DFT results

Formula & Symmetry & Functional & Remark & Formation energy per atom [eV/atom] \\
\hline
SnB$_2$O$_3$Br$_2$ & P31m & SevenNet-l3i5 (machine-learned potential) & doubtful: it includes the strain energy of another functional's geometry & -1.38 \\
TaTiN & P31m & DFT (PBEsol) & - & -1.28 \\
Ag$_3$SbO$_4$ & P$\bar{4}$3n & DFT (PBEsol) & - & -0.51 \\
HfZn2 & P-3m1 & WC & - & -0.13 \\